When an O atom (bonded to 1 In and 2 Zn; 3.83 Å from the defect) at an O vacancy holding one H (charge +1; as H on metal; the missing O was bonded to 1 In, 1 Ga and 2 Zn; nearest metals Zn at 1.7 Å, Zn at 1.9 Å, Ga at 2.2 Å, In at 2.5 Å and Zn at 3.1 Å) in InGaZnO₄ (amorphous, low density, 4.75 g/cm³) is calculated with HSE06 on r2SCAN geometries (remark: such values missed their lab check; a learned potential made the glass), the quadrupole coupling C_Q of ¹⁷O is -3.98 MHz.